Calculated properties

pseudomorphic Al0.25Ga0.75N on GaN(0001), Ga atom (bonded to 3 N at 1.93 to 1.94 Å; 2.0 Å from the defect's centre; 4.2 Å into the GaN from the interface at the N face (000-1) of GaN) at an N vacancy (charge +1; 3.6 Å into the GaN from the interface at the N face (000-1) of GaN) in a stack; HSE06 (remark: one small model of the interface; the alloy is an ordered stand-in); IAO atomic charge of gallium in the electronic ground state 0.69 e
a-HfO2 on a-InGa3Zn2O8, Ga atom (bonded to 4 O at 1.84 to 1.90 Å; 2.0 Å from the defect's centre; 1.8 Å into the amorphous InGa3Zn2O8 from the interface) at C on O's site with added H (charge +7; 2.9 Å into the amorphous InGa3Zn2O8 from the interface) in a stack; HSE06 (remark: one small model of the interface; includes a wider rearrangement of the stack; an unsure alignment; atoms move off their sites); IAO atomic charge of gallium in the electronic ground state 1.11 e